Computed values

orthorhombic TiTaAl2 (No. 47) was studied in DFT (r2SCAN), where its density of states within about 0.4 eV of the Fermi level equals 0.576 states/eV per atom. In experiments on Ni (Fm-3m), the mean surface energy is 1.82 J/m². Within MEAM (force field), the (110) fcc nickel surface (thickness t = 11.2 Å) is found to have a surface energy of 2.18 J/m². In substituting for Au in Mo6IrAu (Pm-3) (1 in 4) was studied in r2SCAN+D3(BJ)-ATM (remark: doubtful: the average over energy may be far from the value at the Fermi level itself, and can even change the other way), where its density of states within about 0.4 eV of the Fermi level equals 0.939 states/eV per atom. A (001)-oriented film of zirconium carbide (thickness of about 9 Å, with substitution of the outermost Zr by Hf) was studied in revPBE, where its density of states within about 0.2 eV of the Fermi level equals 0.156 states/eV per atom. Within DFT (PBEsol), the (100) tetragonal ordered Ga0.8Al0.2N surface (No. 82) (thickness t = 14.1 Å) is found to have a mean distance to the nearest neighbour of 1.892 Å, a distance between the film's outermost nuclei of 13.59 Å and a shortest distance between two atoms of 1.802 Å. the (100) monoclinic Ta5Nb surface (No. 10) (thickness t = 11.3 Å) was studied in DFT (PBEsol), where its work function equals 4.07 eV. Within DFT (PBE), rhombohedral B4N2AsP (No. 160) is found to have a density of states within about 0.2 eV of the Fermi level of 0.059 states/eV per atom. the (110) tetragonal Ni2CuZn3 surface (No. 123) (thickness t = 3.8 Å) was studied in DFT (PBEsol), where its work function equals 4.42 eV. Experimentally, bulk Si3N4 (amorphous) has a band gap of 5.0 eV (298 K). Within DFT (PBE), the (0001) β-silicon nitride surface (thickness t = 5.8 Å) is found to have a computed band gap of 2.52 eV. the (11-20) rhombohedral InAlSbBi surface (No. 160) (thickness t = 4.6 Å) was studied in DFT (PBE), where its mean distance to the nearest neighbour equals 2.735 Å, its distance between the film's outermost nuclei equals 2.986 Å and its shortest distance between two atoms equals 2.683 Å. monoclinic HfSi2N4 (No. 11) was studied in DFT (PBEsol), where its formation energy equals -1.19 eV per atom. A neutral Te vacancy (V(Te)) in trigonal ordered MoSSe0.5Te0.5 (No. 156) (simulation box of 24 atoms) was studied in B3LYP (remark: doubtful: the run may have ended in a false, metastable or unconverged electronic or spin state), where its computed gap between filled and empty levels equals 0.000 eV, its net spin moment of the cell equals 0.500 μB and its largest spin moment on one atom equals 0.196 μB.